Computed values

| formula | system | method | remark | result |
|---|---|---|---|---|
| amorphous Ga-Zn-O with Ga:Zn = 1:5 | Zn atom (bonded to 4 O; 2.95 Å from the defect) at interstitial H (charge -1; as H on metal; nearest metals Zn at 1.6 Å, Zn at 1.7 Å, Zn at 2.5 Å, Zn at 3.0 Å and Ga at 3.0 Å) | r2SCAN | such values missed their lab check; a learned potential made the glass; usually not the lowest form at this charge; includes a lasting rearrangement of the glass | electric quadrupole interaction constant C_Q(⁶⁷Zn) -29.9 MHz; EFG tensor asymmetry 0.23 |
| amorphous In-Ga-Zn oxide (In:Ga:Zn = 2:1:3) | Zn atom (bonded to 4 O; 2.85 Å from the defect) at an O vacancy holding two H (charge 0; as two H on metals; the missing O was bonded to 4 In; nearest metals In at 2.2 Å, In at 2.3 Å, In at 2.4 Å, In at 2.8 Å and Zn at 3.0 Å) | LAK on r²SCAN geometries | such values missed their lab check; a learned potential made the glass | electric quadrupole interaction constant C_Q(⁶⁷Zn) 13.1 MHz |
| InGaZnO4 (amorphous) | Zn atom (bonded to 3 O; to 4 O without the defect; 2.16 Å from the defect) at an O vacancy with one H 4.0 Å away (charge -1; as H on metal; the missing O was bonded to 1 In, 1 Ga and 1 Zn; the metals nearest to the vacant site are Ga at 1.4 Å, In at 1.7 Å, Zn at 2.2 Å, Zn at 3.3 Å and In at 3.5 Å) | LAK on r²SCAN geometries | such values missed their lab check; a learned potential made the glass; metals trap two of the electrons, and in HSE06 such forms are almost never as stable as charge +1 | electric quadrupole interaction constant C_Q(⁶⁷Zn) 50.9 MHz |
| amorphous In-Zn oxide (In:Zn = 1:5) | Zn atom (bonded to 4 O; 3.84 Å from the defect) (the higher in coupling of 2 such) at interstitial H (charge -1; as a hydroxyl; nearest metals Zn at 2.0 Å, Zn at 2.3 Å, Zn at 2.5 Å, Zn at 2.5 Å and Zn at 2.8 Å) | HSE06 on r²SCAN geometries | such values missed their lab check; a learned potential made the glass; it may ionize in a larger cell; metals trap two of the electrons, and in HSE06 such forms are almost never as stable as charge +1 | electric quadrupole interaction constant C_Q(⁶⁷Zn) 29.2 MHz |
| amorphous InGaZnO_x (In/Ga/Zn molar ratio 5/1/6) | Zn atom (bonded to 4 O; 2.71 Å from the defect) at interstitial H (charge -1; as a hydroxyl; nearest metals Zn at 2.5 Å, Zn at 2.6 Å, Ga at 2.6 Å, Zn at 2.7 Å and Zn at 3.0 Å) | HSE06 on r²SCAN geometries | such values missed their lab check; a learned potential made the glass; it may ionize in a larger cell; metals trap two of the electrons, and in HSE06 such forms are almost never as stable as charge +1; includes a lasting rearrangement of the glass | electric quadrupole interaction constant C_Q(⁶⁷Zn) 38.9 MHz |
| amorphous InGaZnO_x (In/Ga/Zn molar ratio 1/3/6) | Zn atom (bonded to 4 O; 3.39 Å from the defect) at an O vacancy with one H 2.9 Å away (charge -1; as H on metal; the missing O was bonded to 1 Ga and 3 Zn; the metals nearest to the vacant site are Zn at 1.7 Å, Ga at 1.7 Å, Zn at 1.7 Å, Zn at 2.6 Å and Zn at 2.9 Å) | LAK on r²SCAN geometries | such values missed their lab check; a learned potential made the glass; metals trap two of the electrons, and in HSE06 such forms are almost never as stable as charge +1 | electric quadrupole interaction constant C_Q(⁶⁷Zn) 16.2 MHz |
| amorphous Ga-Zn-O with Ga:Zn = 1:2 | Zn atom (bonded to 4 O; 3.77 Å from the defect) (the higher in coupling of 2 such) at an O vacancy with one H 3.8 Å away (charge -1; as H on metal; the missing O was bonded to 2 Ga and 1 Zn; the metals nearest to the vacant site are Zn at 1.7 Å, Ga at 1.8 Å, Zn at 2.1 Å, Zn at 2.4 Å and Zn at 2.8 Å) | LAK on r²SCAN geometries | such values missed their lab check; a learned potential made the glass; metals trap two of the electrons, and in HSE06 such forms are almost never as stable as charge +1 | electric quadrupole interaction constant C_Q(⁶⁷Zn) 36.6 MHz |
| amorphous In-Zn-O with In:Zn = 1:3 | Zn atom (bonded to 4 O; 2.80 Å from the defect) at an O vacancy holding one H (charge -1; as H on metal; the missing O was bonded to 2 In and 2 Zn; nearest metals Zn at 2.1 Å, In at 2.2 Å, In at 2.3 Å, Zn at 2.8 Å and Zn at 3.0 Å) | r2SCAN | such values missed their lab check; a learned potential made the glass; it may ionize in a larger cell; metals trap two of the electrons, and in HSE06 such forms are almost never as stable as charge +1 | electric quadrupole interaction constant C_Q(⁶⁷Zn) -24.2 MHz; EFG tensor asymmetry 0.37 |
| amorphous Ga-Zn-O with Ga:Zn = 1:1 | Zn atom (bonded to 4 O; 3.69 Å from the defect) at an O vacancy (charge 0; the missing O was bonded to 2 Ga and 1 Zn; nearest metals Ga at 1.2 Å, Ga at 1.7 Å, Zn at 2.7 Å, Ga at 3.1 Å and Zn at 3.3 Å) | LAK on r²SCAN geometries | such values missed their lab check; a learned potential made the glass | electric quadrupole interaction constant C_Q(⁶⁷Zn) 27.0 MHz |
| amorphous In-Zn oxide (In:Zn = 2:1) | Zn atom (bonded to 4 O; 3.17 Å from the defect) at an O vacancy holding two H (charge +2; as one H on metal and a hydroxyl; the missing O was bonded to 4 In; nearest metals In at 2.1 Å, In at 2.3 Å, In at 2.3 Å, In at 2.7 Å and Zn at 3.7 Å) | HSE06 on r²SCAN geometries | such values missed their lab check; a learned potential made the glass | electric quadrupole interaction constant C_Q(⁶⁷Zn) 28.2 MHz |
| amorphous In-Zn oxide (In:Zn = 1:2) | Zn atom (bonded to 5 O; 3.35 Å from the defect) at interstitial H (charge +1; as a hydroxyl; nearest metals Zn at 2.5 Å, Zn at 2.6 Å, Zn at 2.6 Å, Zn at 2.7 Å and Zn at 2.9 Å) | HSE06 on r²SCAN geometries | such values missed their lab check; a learned potential made the glass | electric quadrupole interaction constant C_Q(⁶⁷Zn) -8.4 MHz |
| amorphous InGaZnO_x (In/Ga/Zn molar ratio 1/2/1) | Zn atom (bonded to 4 O; 2.35 Å from the defect) at interstitial H (charge +1; as a hydroxyl; nearest metals Zn at 2.4 Å, Ga at 2.4 Å, In at 2.6 Å, In at 2.6 Å and In at 2.7 Å) | LAK on r²SCAN geometries | such values missed their lab check; a learned potential made the glass | electric quadrupole interaction constant C_Q(⁶⁷Zn) 25.3 MHz |